DFT results

VN (Fm-3m, no. 225), in tension along [111], other stresses relaxed by DFT (r2SCAN) (remark: in r2SCAN the structure is unstable, or nearly so, even before it's strained) -> distance between the V-N neighbours that the load stretches most (at 57.5% tensile strain) 2.397 Å